Al₅P₃As₂ (No. 160) by PBE -> hole mass (harmonic mean over directions) 0.353 m_e
cubic perovskite cesium lead chloride by PBE -> hole mass (harmonic mean over directions) 0.224 m_e
HfGeSi₂O₈ (No. 4) by PBEsol (remark: doubtful) -> hole mass (harmonic mean over directions) 8.217 m_e
SnGe₂Si₇ (No. 1) by r2SCAN -> hole mass (harmonic mean over directions) 0.197 m_e
Sn₃GeS₆Se₂ (No. 1) by r2SCAN+D3(BJ) (remark: doubtful) -> hole mass (harmonic mean over directions) 0.705 m_e
2H-tin disulfide, atomically thin sheet, 4 monolayers by LDA (remark: doubtful: differences from other cells or methods may come from unequal k-meshes, smearings or other settings) -> hole mass (harmonic mean over directions) 1.663 m_e
AlSe (C2/m), sheet, 5 layers by rev-vdW-DF2 -> hole mass (harmonic mean over directions) 0.818 m_e
Mg₄SnGeSi₂N₈ (No. 1) by LDA -> hole mass (harmonic mean over directions) 1.719 m_e